First-principles data

Calculations on a Ni substitutional on Si in 3C-SiC (charge -1, 3 unpaired electrons, no free-carrier scattering, 1e20 defects/cm³) with PBEsol (partly with r2SCAN force constants) + T-matrix and Boltzmann transport (remark: the same calculation in r2SCAN missed its lab check on dopants that give free carriers; the defect's scattering is probably a little low; leaves out scattering by the defect's spin or reorientation; may not be converged in the phonon mesh; from a small supercell, whose images affect the defect strongly) yield a lattice thermal conductivity (T = 300 K, boundary mean free path Λ<sub>b</sub> = 20 nm) of 29.1 W m-1 K-1, a lattice thermal conductivity (T = 300 K, boundary mean free path Λ<sub>b</sub> = 100 nm) of 63.3 W m-1 K-1 and a lattice thermal conductivity (T = 300 K, boundary mean free path Λ<sub>b</sub> = 1000 nm) of 112 W m-1 K-1.
With r2SCAN + T-matrix and Boltzmann transport, we obtain for interstitial O in GaN (charge +1, 1 unpaired electron, no free-carrier scattering, 1e20 defects/cm³, averaged over directions) (remark: this method missed its lab check on dopants that give free carriers; the defect's scattering is probably a little low; leaves out scattering by the defect's spin or reorientation) a κ<sub>L</sub> (300 K, massless defect, IFC perturbation only) of 145 W m-1 K-1.
Calculations on interstitial Mg in α-Al<sub>2</sub>O<sub>3</sub> (charge +2, no free-carrier scattering, 1e20 defects/cm³, averaged over directions) with HSE06 (partly with r2SCAN force constants) + T-matrix and Boltzmann transport (remark: the same calculation in r2SCAN missed its lab check on dopants that give free carriers; the defect's scattering is probably a little low) yield a lattice thermal conductivity (T = 300 K, boundary mean free path Λ<sub>b</sub> = 20 nm) of 10.6 W m-1 K-1, a lattice thermal conductivity (T = 300 K, boundary mean free path Λ<sub>b</sub> = 100 nm) of 17.1 W m-1 K-1 and a lattice thermal conductivity (T = 300 K, boundary mean free path Λ<sub>b</sub> = 1000 nm) of 25.6 W m-1 K-1.
Calculations on substitutional Au in Ge (charge -1, no free-carrier scattering) with r2SCAN + T-matrix and Boltzmann transport (remark: this method missed its lab check on dopants that give free carriers; rough, as it's largely extrapolated to long waves; rough, as its electronic state depends on the k-points; sensitive to a small gap between the defect's levels) yield a lattice thermal conductivity at 300 K for a defect concentration of 1 × 10²¹ cm⁻³ of 6.28 W m-1 K-1.
With PBEsol (partly with r2SCAN force constants) + T-matrix and Boltzmann transport, we obtain for O on As's site in zinc-blende GaAs (F-43m) (charge -1, O relaxed off the site, no free-carrier scattering) (remark: the same calculation in r2SCAN missed its lab check on dopants that give free carriers; the defect's scattering is probably a little low; from a small supercell, whose images affect the defect strongly; rough, as an atom is too loosely held to be harmonic) a κ<sub>L</sub> at 300 K with 1 × 10¹⁷ defects/cm³ of 35.7 W m-1 K-1, a lattice component of the thermal conductivity at 300 K with 1 × 10¹⁸ defects per cm³ of 34.1 W m-1 K-1, a phonon contribution to the thermal conductivity at 300 K with 1 × 10¹⁹ defects per cm³ of 27.2 W m-1 K-1, a lattice thermal conductivity at 300 K for a defect concentration of 1 × 10²⁰ cm⁻³ of 11.5 W m-1 K-1 and a lattice thermal conductivity at 300 K for a defect concentration of 1 × 10²¹ cm⁻³ of 2.34 W m-1 K-1.
Calculations on a B substitutional on Al in AlN (neutral, averaged over directions) with r2SCAN + T-matrix and Boltzmann transport (remark: this method missed its lab check) yield a κ<sub>L</sub> at 300 K with 1 × 10¹⁷ defects/cm³ of 344 W m-1 K-1, a lattice component of the thermal conductivity at 300 K with 1 × 10¹⁸ defects per cm³ of 343 W m-1 K-1, a phonon contribution to the thermal conductivity at 300 K with 1 × 10¹⁹ defects per cm³ of 331 W m-1 K-1, a lattice thermal conductivity at 300 K for a defect concentration of 1 × 10²⁰ cm⁻³ of 260 W m-1 K-1 and a lattice thermal conductivity at 300 K for a defect concentration of 1 × 10²¹ cm⁻³ of 135 W m-1 K-1.
With r2SCAN + T-matrix and Boltzmann transport, we obtain for a C substitutional on O in β-Ga<sub>2</sub>O<sub>3</sub> (threefold (two tetrahedral Ga neighbors) O site, neutral, C relaxed off the site, 1e20 defects/cm³, averaged over directions) (remark: this method missed its lab check) a lattice thermal conductivity at 300 K with defect scattering from the mass difference only of 18.7 W m-1 K-1 and a lattice thermal conductivity κ<sub>L</sub> at 300 K including only the force-constant perturbation of the defect of 16.6 W m-1 K-1.
Calculations on a W substitutional on Al in AlAs (charge +1, 2 unpaired electrons, no free-carrier scattering) with r2SCAN + T-matrix and Boltzmann transport (remark: this method missed its lab check on dopants that give free carriers; the defect's scattering is probably a little low; leaves out scattering by the defect's spin or reorientation) yield a κ<sub>L</sub> at 300 K with 1 × 10¹⁷ defects/cm³ of 99.8 W m-1 K-1, a lattice component of the thermal conductivity at 300 K with 1 × 10¹⁸ defects per cm³ of 94.5 W m-1 K-1, a phonon contribution to the thermal conductivity at 300 K with 1 × 10¹⁹ defects per cm³ of 69.7 W m-1 K-1, a lattice thermal conductivity at 300 K for a defect concentration of 1 × 10²⁰ cm⁻³ of 30.4 W m-1 K-1 and a lattice thermal conductivity at 300 K for a defect concentration of 1 × 10²¹ cm⁻³ of 9.77 W m-1 K-1.
With r2SCAN + T-matrix and Boltzmann transport, we obtain for a Ti substitutional on In in cubic In<sub>2</sub>O<sub>3</sub> (C2-symmetric In site, charge +1, no free-carrier scattering) (remark: this method missed its lab check on dopants that give free carriers; the defect's scattering is probably a little low) a κ<sub>L</sub> at 300 K with 1 × 10¹⁷ defects/cm³ of 13.4 W m-1 K-1, a lattice component of the thermal conductivity at 300 K with 1 × 10¹⁸ defects per cm³ of 13.4 W m-1 K-1, a phonon contribution to the thermal conductivity at 300 K with 1 × 10¹⁹ defects per cm³ of 13.3 W m-1 K-1, a lattice thermal conductivity at 300 K for a defect concentration of 1 × 10²⁰ cm⁻³ of 12.6 W m-1 K-1 and a lattice thermal conductivity at 300 K for a defect concentration of 1 × 10²¹ cm⁻³ of 9.49 W m-1 K-1.
Calculations on a Si substitutional on P in zinc-blende BP (charge -1, no free-carrier scattering, 1e20 defects/cm³) with PBEsol (partly with r2SCAN force constants) + T-matrix and Boltzmann transport (remark: the same calculation in r2SCAN missed its lab check on dopants that give free carriers; the change in the bonds probably reaches beyond the atoms calculated) yield a lattice thermal conductivity (T = 300 K, boundary mean free path Λ<sub>b</sub> = 20 nm) of 32.8 W m-1 K-1, a lattice thermal conductivity (T = 300 K, boundary mean free path Λ<sub>b</sub> = 100 nm) of 98.8 W m-1 K-1 and a lattice thermal conductivity (T = 300 K, boundary mean free path Λ<sub>b</sub> = 1000 nm) of 257 W m-1 K-1.
With r2SCAN + T-matrix and Boltzmann transport, we obtain for a Sn substitutional on In in ZnInGaO<sub>4</sub> (R3m, no. 160) (ordered model, charge +1, no free-carrier scattering, 1e20 defects/cm³, averaged over directions) (remark: this method missed its lab check on dopants that give free carriers; the real, disordered material conducts heat much less well) a lattice thermal conductivity at 300 K with defect scattering from the mass difference only of 24.8 W m-1 K-1.
Calculations on Ta on Si's site in diamond cubic Si (Fd-3m) (neutral, 1 unpaired electron, 1e20 defects/cm³) with HSE06 (partly with r2SCAN force constants) + T-matrix and Boltzmann transport (remark: the same calculation in r2SCAN missed its lab check; leaves out scattering by the defect's spin or reorientation; rough, as its electronic state depends on the k-points) yield a lattice thermal conductivity (T = 300 K, boundary mean free path Λ<sub>b</sub> = 20 nm) of 12.5 W m-1 K-1, a lattice thermal conductivity (T = 300 K, boundary mean free path Λ<sub>b</sub> = 100 nm) of 22.2 W m-1 K-1 and a lattice thermal conductivity (T = 300 K, boundary mean free path Λ<sub>b</sub> = 1000 nm) of 30.5 W m-1 K-1.
Calculations on interstitial Fe in beta-Si<sub>3</sub>N<sub>4</sub> (P6<sub>3</sub>/m, no. 176) (charge +1, 3 unpaired electrons, no free-carrier scattering, 1e20 defects/cm³, averaged over directions) with HSE06 (partly with r2SCAN force constants) + T-matrix and Boltzmann transport (remark: the same calculation in r2SCAN missed its lab check on dopants that give free carriers; the defect's scattering is probably a little low; leaves out scattering by the defect's spin or reorientation; this method makes the pure crystal's conductivity far too high) yield a κ<sub>L</sub> (300 K, massless defect, IFC perturbation only) of 181 W m-1 K-1.
With HSE06 (partly with r2SCAN force constants) + T-matrix and Boltzmann transport, we obtain for a Ba substitutional on Mg in MgO (neutral, 1e20 defects/cm³) (remark: the same calculation in r2SCAN missed its lab check) a lattice thermal conductivity at 300 K with defect scattering from the mass difference only of 43.7 W m-1 K-1 and a lattice thermal conductivity κ<sub>L</sub> at 300 K including only the force-constant perturbation of the defect of 36.8 W m-1 K-1.